Simulation summary

Within r2SCAN, Cu replacing Si at the (114)[1$\bar{1}$0] STGB in C11b WSi$_{2}$ (substituting on the most compressed Si site, one solute atom per 0.82 nm²) (remark: not checked against measurements) is found to have a segregation energy E$_{seg}$ (zero: solute substituting in bulk WSi$_{2}$, negative: bound) of -0.30 eV.